Q: What does rev-vdW-DF2 give for Ta(CH3)Cl2 adsorbed on N-terminated ε-TaN(10-11)?
A: The closest Ta(ads)–N(surf) contact is 1.99 Å, the shortest tantalum-tantalum bond from adsorbate to surface is 2.72 Å, the closest C(ads)–Ta(surf) contact is 2.46 Å, the closest H(ads)–Ta(surf) contact is 2.11 Å, the closest Cl(ads)–Ta(surf) contact is 2.58 Å and the length of the Ta–C bond in the adsorbed state is 2.22 Å.